According to PET-OMAD-S (machine-learned potential), InAlGa2PAs3 in Pm has a mean atomic volume of 23.3 Å^3/atom.

At the DFT-PBE level, Bi substituting for Pb in Pb2SnS3 in P-3m1 (1 in 8) shows an energy of substitution of 0.94 eV.

At the RPBE level, the AlSb(110) surface (4.4 Å thick film) shows a CBM depth below vacuum of 3.74 eV. Measurements on it find an electron affinity of 3.6 eV (single crystal, (110) face, 300 K).

At the LDA+U level, Ti3AgCuTeP6O24 in R3, no. 146 (remark: doubtful: it includes the strain energy of another functional's geometry) shows an E_mix (ref. Cu2Ti3TeP6O24 and Ag2Ti3TeP6O24, both R3) of 7.272 meV atom⁻¹.

According to SevenNet-l3i5 (machine-learned potential), the (001) surface of B-Ta2O5 in C2/c (13.4 Å film) has a specific surface energy of 1.37 J m-2.

At the DFT-PBE level, MoNbW2Ge2Si6 in Pm, no. 6 (remark: doubtful: it includes the strain energy of another functional's geometry) shows an E_mix (ref. WMoGeSi3 and WNbGeSi3, both Pm) of 2.796 meV atom⁻¹.

At the DFT-PBE level, neutral antisite germanium on the silicon sublattice (Ge_Si) (site 1 of 2) in GeSi5N8 in I-4, no. 82 (28-atom simulation cell) shows an average nearest-neighbor outward relaxation at the defect site of 0.095 Å and a largest host-atom relaxation distance of 0.095 Å.

According to DFT-PBEsol, FeSc5HfSb2 in Amm2, no. 38 has a mean atomic volume of 20.8 Å^3/atom.